First-principles data

Compound; Symmetry; Case; Method; Remark; Result
AlN; -; (Ga_Al + O_N) complex, charge 0, spin 1/2, about Cs symmetry; r2SCAN on HSE06 geometries; this charge is never the stable one; "spin population summed over all Al atoms 0.14 electrons; spin population summed over all Ga atoms 0.39 electrons; spin population summed over all N atoms 0.32 electrons; spin population summed over all O atoms 0.15 electrons"
cubic NbC; Fm-3m, #225; point defect Mn_i; optB86b-vdW on r2SCAN geometries; -; Mn site moment, m(Mn) 0.52 μB
amorphous ternary oxide containing indium and gallium in a mole ratio of 1 to 2; -; O atom (bonded to 2 In and 1 Ga at 1.83 to 2.20 Å), defect-free, quenched sample 3; DFT (r2SCAN); "such values missed their lab check; a learned potential made the glass"; "¹⁷O C_Q 5.23 MHz; electric field gradient asymmetry parameter 0.23"
H diffusion into the Si-terminated C49-TiSi2(021) surface; -; axes a < c < b, the most weakly bound atom of an adsorbed layer of 9.8 H atoms/nm² (8 per cell), with the others left on the surface, from its most stable site on the surface to that up to 2.37 Å deep, no tunneling; BEEF-vdW + harmonic transition-state theory on rescaled rev-vdW-DF2 geometries and vibrations; "not checked against measurements; the real surface would probably be partly covered by its own adatoms"; "lg(k/s⁻¹) at 200 °C 0.3; lg(k/s⁻¹) at 300 °C 2.6; lg(k/s⁻¹) at 400 °C 4.1"
distorted form of the adsorbate-free c-TaN(100) surface; -; C atom (bonded to H and 2 C, and to Ta of the surface) of intact adsorbed Pt(MeCp)Me3, coverage 0.65 per nm²; RPBE ΔSCF on r2SCAN+rVV10 geometries; "not checked against measurements; the thin slab distorts; the surface is metastable, as it has a lower form; partly dissociated, with a bond stretched by over 18%; the slab is probably too thin, so it may be 0.4 eV off"; core-level C 1s binding-energy shift (relative to C bonded to H, 2 C and Pt in gaseous Pt(MeCp)Me3, 1.41, 1.43 and 2.33 Å from its heavy neighbours, after adding the adsorbate-free surface's work function) -2.87 eV
hydroxylated (-111) surface of monoclinic ZrO2 with 4.5 bridging OH groups per nm²; -; "surface Zr atom (bonded to 6 O, and to O of the adsorbate; 1.3 Å below the adsorbate-free surface's top heavy atom) beside the adsorbed product of the step O-Hf(NMe2)3* + H2O → O-Hf(NMe2)2(OH)* + HNMe2 (earlier: Hf(NMe2)4 binds at O-H and loses NMe2 as HNMe2), coverage 0.75 per nm²"; HSE06 ΔSCF on r2SCAN+rVV10 geometries; "its lab check passed, but had no case like this; the product may have lower forms; less sure, as electrons probably drifted into a level that the hole pulls down; less sure for a transition metal in a compound"; E_B(Zr 3d5/2) − E_B(substrate Zr 3d5/2) 0.35 eV
scission of surface-bound RhCl(PF3)2 into surface-bound RhCl(PF3) and PF3 on Rh(111) predosed with O to 5.1 atoms/nm²; -; 1.57 nm² cell; harmonic transition-state theory on RPBE//rev-vdW-DF2; "the barrier may be too high, as the path starts above the reactants' lowest state; may be too fast, as any rise to the separated fragments isn't counted"; "log10(k_f/s⁻¹) at 200 °C 3.2; log10(k_f/s⁻¹) at 300 °C 4.8; log10(k_f/s⁻¹) at 400 °C 6.0; log10 of the reactive sticking probability at 300 °C, assuming no blocking by the layer -7.0"
amorphous In-Ga-Zn-O (In:Ga:Zn = 2:1:2); -; "In atom (bonded to 5 O; 3.86 Å from the defect) at interstitial H (charge -1; as a hydroxyl; nearest metals Ga at 2.3 Å, Ga at 2.5 Å, Ga at 2.6 Å, Zn at 2.6 Å and In at 2.6 Å)"; DFT (r2SCAN); "such values missed their lab check, which had only other elements; a learned potential made the glass; metals trap two of the electrons, and in HSE06 such forms are almost never as stable as charge +1; includes a lasting rearrangement of the glass; the sign means little, as η is near 1"; "QCC C_Q for In-115 -163 MHz; electric field gradient asymmetry parameter 0.91"
GeSe2 in non-crystalline form; -; one Ne atom; rev-vdW-DF2 on r2SCAN+rVV10 geometries; "not checked against measurements; a learned potential made the glass"; E(host + gas) − E(host) − E(free gas) at the most stable site (median of 5 cells) -0.08 eV
inward diffusion of H at the Pt(111) surface; -; the most weakly bound atom of an adsorbed layer of 10.6 H atoms/nm² (5 per cell), with the others left on the surface, from its most stable site up to 2.15 Å deep to that 2.15 to 4.3 Å deep, no tunneling; RPBE + harmonic transition-state theory on rescaled rev-vdW-DF2 geometries and vibrations; not checked against measurements; "lg(k/s⁻¹) at 200 °C 10.3; lg(k/s⁻¹) at 300 °C 10.7; lg(k/s⁻¹) at 400 °C 11.1"
cubic Y2O3; -; (F_O + H_i) complex, charge 0, C1 symmetry, local vibrational mode: the 2nd highest of 3; DFT (r2SCAN); -; "change in harmonic wavenumber upon deuteration at the defect's H site -314.3 cm⁻¹; harmonic frequency ratio r = ω(H)/ω(D) for deuterium substitution of the defect's hydrogen 1.392"
4H-SiC; P63mc; Ga on Si's site next to Ga on Si's site, in its lowest form at each charge; DFT (r2SCAN); "the pair may not be bound; not checked against measurements"; "defect relaxation volume in charge state -2 at E_F = E_VBM 9.1 Å3; charge-state -2 relaxation volume, Fermi level pinned to the conduction band edge 8.4 Å3; linear strain dependence of the formation energy under in-plane biaxial tension on (001), defect charge -2, Fermi level pinned at the valence band edge -169 meV/%; dE_f/dε for uniaxial stress ∥ [100] (ε > 0 in tension, q = -2, E_F = E_VBM, min. over orientations) -69 meV/%; upper limit over orientations of the formation energy vs. tensile strain slope, uniaxial stress along [100], charge -2, Fermi energy at the valence band edge -63 meV/%"
uncovered (110) face of molybdenum; -; "band of the C-H stretch of CH2 bonded to two Mo and N (the lower in wavenumber of 2 such; one mode per cell) at the reacting site after the step NMe2* → MeN=CH2* + H* (earlier: NMe2 is adsorbed alone), 1.1 nm² cell"; rev-vdW-DF2; "such values missed their lab check in r2SCAN+rVV10; the product may have lower forms"; harmonic vibrational frequency 2302 cm⁻¹
polar orthorhombic (Pca21) Hf0.25Zr0.75O2 with Si on 6.25% of the cation sites; -; stress-free, one quasi-random Zr23Hf7Si2O64 cell, single domain, axis 1 the long one and 3 along the polarization as counted from fluorite; DFT (PBEsol); "not checked against measurements; a more distorted form of the stress-free polar phase is lower"; effective thin-film piezoelectric constant d33,f, clamped in plane, along c -5.41 pm/V
tetragonal (P42/nmc) Hf0.5Zr0.5O2 with La on 6.25% of the cation sites and W on 3.12% of the cation sites; -; stress-free, one quasi-random Zr15Hf14La2WO64 cell; r2SCAN+rVV10; -; "average effective coordination number of W 4.7; average bond length of W 1.864 Å; average effective coordination number of O 3.2; average bond length of O 2.139 Å"
hydroxylated α-cristobalite SiO2(101) (single silanols, 4.9 OH/nm²); -; "reaction O-Si(NCO)3* + NH3 → O-Si(NCO)2(NH2)* + HNCO (co-reactant's ligand exchange; following O-H* + Si(NCO)4 → O-Si(NCO)3* + HNCO; the grafted Si is bonded to one O of the surface), 1.63 nm² cell"; r2SCAN+rVV10; "not checked against measurements; other bonds change too; the reference surface relaxed to a lower form"; "overall reaction energy ΔE (isolated reactants → isolated products) 0.37 eV; relative energy of the adsorbed product state before desorption (separated reactants = 0) -0.31 eV; desorption energy of the gaseous byproduct 0.68 eV"
tetragonal GaAlSb2; P-4m2, #115; point defect Ni_i, an ordered alloy; r2SCAN+rVV10 with HSE06 band edges; a lower state may be missing; "highest thermodynamically stable charge state 1 e; lowest stable net charge 0.00 e"
orthorhombic Si2CN4; Aea2, #41; point defect Ga_C; DD-RSH-CAM; this charge state isn't settled; "d_min(Ga–N), q = +3 1.85 Å; off-center displacement of Ga (charge state +3) 2.33 Å; d_min(Ga–N), q = +2 1.85 Å; off-center displacement of Ga (charge state +2) 1.84 Å; d_min(Ga–N), q = +1 1.78 Å; off-center displacement of Ga (charge state +1) 1.01 Å"
otherwise H-covered Si(001)-2×1 with unrebonded SB steps; -; reaction Si3H8(g) → SiH(SiH3)2* + H* (dissociative adsorption) at two neighbouring atoms of a step's edge (bare Si and bare Si), 4.73 nm² cell; r2SCAN+rVV10; -; "zero-point correction to E_ads before reaction 0.03 eV; change in zero-point energy from the separated reactants to the product 0.06 eV"
In2O3 in non-crystalline form; -; reaction In-O + NH3 → In-NH2 + H-O of one molecule with one In-O bond, at one 2.16 Å bond picked as typical, with the attacked In bonded to 6 O, and the leaving O to 4 In at angles of 100°, 110° and 127° to the bond; r2SCAN on r2SCAN+rVV10 geometries; "barely checked against measurements; a learned potential made the glass; other bonds change too; probably about 0.2 eV too low, to judge by coupled cluster on molecules; the search is unsure in glasses with a metal; includes the molecule's move from another atom, where it may react more easily"; barrier height from the molecule's lowest-energy configuration adjacent to the bond 0.48 eV
FE Hf0.5Zr0.5O2(001) (Pca2_1) between Si-terminated CoSi2(001) plates with no voltage across them; -; 8 cation planes thick, ordered alloy, fluorite-type CoSi2 strained to fit the film, abrupt single-domain model, polarization counted from cubic fluorite, with 1/2 N added for each outermost cation at its top interface; PBEsol on r2SCAN+rVV10 geometries; "not checked against measurements; the electrode is strained by up to 5.1%"; "difference in average electron barrier height of the two interfaces (polarization up minus down) -0.14 eV; energy asymmetry between the polar states, E(P_up) − E(P_down) 0.57 J/m2"
gas-phase dissociation Mo(CO)4(py)⁻ → Mo(CO)3(py)⁻ + CO; -; py: pyridine; ωB97M-V//ωB97X-D3(BJ); not checked against measurements; ΔE_diss(0 K) 1.09 eV
anatase TiO2; I4_1/amd, #141; point defect Mg_Ti, net spin 2 μB at charge +2 and 1 μB at charge +1; DD-r2SCAN; "the same atoms are lower as another defect; the host also self-traps holes; from an extrapolated curve; such barriers missed their lab check, and real ones can be far lower"; "classical barrier for hole capture at charge state +1 (configuration-coordinate diagram) 0.05 eV; Marcus barrier for hole capture in charge state +1 0.06 eV"
MoO2Br2 on Si-terminated Mo3Si(110) with 7.4 preadsorbed CH3 per nm²; -; 1.35 nm² cell; optB88-vdW//rev-vdW-DF2; "the same calculation in rev-vdW-DF2 missed its lab check on clean surfaces; the surface itself rearranges; the layer rearranges into a higher form than its reference, and a lower one may exist; the layer has a lower arrangement that the search missed"; adsorption energy ΔE_ads (exothermic negative) -0.29 eV
•In≡P2O dangling bond with an added H, near the Al2O3/InP(001) interface with In termination; -; 0.3 Å into the InP from interface 2, the lower cation-terminated (001) face of InP against Al2O3; DFT (r2SCAN); "one site in one model; the defect moves or rebonds away from this site; a lower structure may be missing; not checked against measurements"; reaction energy ΔE of passivation by atom exchange with H2 molecules, for a Fermi level in the middle of the InP band gap (ΔE < 0 if exothermic) 0.39 eV
theta-Al2O3; -; (Ga_Al + Si_Al) complex, in its lowest form at each charge; DFT (r2SCAN); not checked against measurements; "defect relaxation volume in charge state +1 at E_F = E_VBM 0.5 Å3; charge-state +1 relaxation volume, Fermi level pinned to the conduction band edge 7.7 Å3; linear strain dependence of the formation energy under in-plane biaxial tension on (001), defect charge +1, Fermi level pinned at the valence band edge -20 meV/%; strain sensitivity of the charged-state formation energy at the VBM, q = +1, uniaxial tensile stress along [100], signed per unit tensile strain -13 meV/%"
bond cleavage in N2H4* to yield NH2NH* and H* on Ir(111) with an acetylacetonate adlayer of 3.1 ligands nm⁻²; -; 1.61 nm² cell, acac: acetylacetonate; rev-vdW-DF2; "this method missed its lab check on clean surfaces' barriers; the layer rearranges into a higher form than its reference, and a lower one may exist; the layer has a lower arrangement that the search missed; the barrier may be too high, as the path starts above the reactants' lowest state; the search may have missed a lower arrangement of the layer"; forward activation barrier from the adsorbed reactant 0.94 eV
amorphous ternary oxide containing indium and zinc in a mole ratio of 2 to 1; -; "O atom (neighbours Zn at 2.06 Å (which has 4 O), In at 2.12 Å (5 O), In at 2.16 Å (5 O), In at 2.52 Å (6 O); 1.9 Å from the defect) at an O vacancy (charge +2; the missing O was bonded to 3 In; nearest metals In at 1.9 Å, In at 2.2 Å, In at 2.5 Å, In at 3.0 Å and In at 3.2 Å), 1 eV broadening, energy scale calibrated to ZnO's measured peak"; r2SCAN with a full core hole; "not checked against measurements; a learned potential made the glass"; "peak absorption cross section at the oxygen K edge (1st peak out of 5) 0.85 Mb; absolute height of the 2nd of 5 peaks in the oxygen K-edge absorption spectrum 0.85 Mb; σ_peak (O K-edge XAS, peak 3 of 5) 0.40 Mb; σ_peak (O K-edge, peak 4 of 5) 0.42 Mb; σ_peak (O K-edge, peak 5 of 5) 0.43 Mb"
W–O bond cleavage in WO2(OH)-OWO2OH (a cluster model of WO3) by F⁻ in aqueous solution; -; 4 further explicit waters, etchant at 1 mol/L, a path on which the metal first binds the new group; ωB97M-V/SMD//B3LYP-D4; "this method missed its lab check; includes the metal's uptake of water; the metal may hold too few waters; forms with a further bridge, which can be much lower, were left out"; "relative electronic energy of the pre-reactive complex (separated reactants set to zero) -154.1 kJ mol⁻¹; ΔE_elec of TS1 (W–F formation, H transfer) vs. separated reactants -128.6 kJ mol⁻¹; electronic energy of the first intermediate (bond intact, new non-water ligand on the metal) relative to the separated reactants -183.1 kJ mol⁻¹; relative electronic energy of TS2 (H transfer, separated reactants as zero) -124.0 kJ mol⁻¹; electronic energy of the second intermediate (bond intact, new non-water ligand on the metal) relative to separated reactants -160.5 kJ mol⁻¹; electronic energy of the third transition state (W–O bond breaking) with respect to the separated reactants -139.3 kJ mol⁻¹"
H/Si0.5Ge0.5(100)-(2×1) at a coverage of one H on each dimer atom; -; etch step (*Ge)2(*SiH)Ge• + CHF3(g) → (*Ge)2(*SiH)GeF + CHF2(g) (the dangling bond taking F from CHF3), 1.22 nm² cell; transition-state theory on HSE06-D3(BJ)//r2SCAN+rVV10; "this method missed its lab check on barriers; one random arrangement of the alloy; semilocal DFT tends to lower or remove radicals' barriers"; "log₁₀ of the barrier-crossing rate (s⁻¹ per free site) from the gas phase at 25 °C and 1 Torr -22.5; log₁₀ of the barrier-crossing rate (s⁻¹ per free site) from the gas phase at 250 °C and 1 Torr -11.4; log₁₀ of the barrier-crossing rate (s⁻¹ per free site) from the gas phase at 600 °C and 1 Torr -5.3; log₁₀ of the surface reaction rate constant k (s⁻¹) from the adsorbed state at 25 °C -14.5; log₁₀ of the surface reaction rate constant k (s⁻¹) from the adsorbed state at 250 °C -2.7"
amorphous In-Zn oxide (In:Zn = 1:2); -; "O atom (bonded to 1 In and 3 Zn; to 2 In and 2 Zn without the defect; 1.75 Å from the defect) at interstitial H (charge -1; as a hydroxyl; nearest metals Zn at 2.4 Å, Zn at 2.4 Å, In at 2.6 Å, In at 2.7 Å and Zn at 2.7 Å)"; DFT (r2SCAN); "not checked against measurements; a learned potential made the glass; it may ionize in a larger cell; metals trap two of the electrons, and in HSE06 such forms are almost never as stable as charge +1; includes a lasting rearrangement of the glass; without the cell's charged background, about 0.2 eV higher per unit of positive charge; with the core hole its sign may differ"; "O 1s BE shift (initial state only) vs. mean O BE of the defect-free film 0.20 eV; initial-state oxygen 1s core-electron binding energy minus that of the same atom without the defect 0.33 eV"
rock-salt PbSe; Fm-3m; interstitial As; hybrid DFT (HSE06); "a lower state may be missing; spin-orbit coupling matters here, and is left out; a charge may not be stable; this method missed its lab check"; "(3+/+) CTL above the VBM 0.20 eV; (3+/+) CTL below the CBM 0.52 eV"